First-principles data

Within r2SCAN+SOC, the (100) surface of Ta7Nb (I4/mmm) (11.6 Å film) is found to have a density of states within about 0.2 eV of the Fermi energy of 1.308 states/eV per atom.
Within HSE06, a (110) film of CaYPt2 (about 10 Å thick (on the ordered crystal's own axes), with Sc for the outermost Ca) is found to have a theoretical VBM–CBM gap of 0.00 eV.
Cu substituting for Zn (4-fold site) in LaZn3N3 (P63/mmc) (1 in 18) was studied in DD-r2SCANH (remark: doubtful), where its total spin moment ms of the cell equals 0.000 μB and its largest on-site spin moment equals 0.075 μB.
a (10-10)-oriented SrLa2 surface (P-3m1, #164) (film thickness 6.6 Å) was studied in r2SCAN+SOC, where its work function φ equals 2.71 eV.
a (11-20)-oriented CoPdCuSn surface (P3m1, #156) (film thickness 7.8 Å) was studied in HSE06, where its theoretical VBM–CBM gap equals 0.00 eV.
Mn2Zr2CGe2 (I4/mmm, #139) was studied in r2SCAN, where its density of states within about 0.2 eV of the Fermi energy equals 0.430 states/eV per atom, its spin polarisation near the Fermi level equals -8.78 % and its largest on-site spin moment equals 3.036 μB.
Hf3ZrIr4Ni4 (Cm, #8) was studied in r2SCAN, where its density of states within about 0.4 eV of the Fermi energy equals 0.687 states/eV per atom and its mixing energy relative to HfIrNi and ZrIrNi in the Cmcm structure equals 0.419 meV atom⁻¹.
Within PBE0, substitutional antimony on the nickel site in La2NiRuO6 (P2_1/c, #14) (site fraction 1/4) is found to have a theoretical width of the largest electronic gap close to EF of 1.053 eV, a total spin moment ms of the cell of 11 μB and a largest on-site spin moment of 1.738 μB.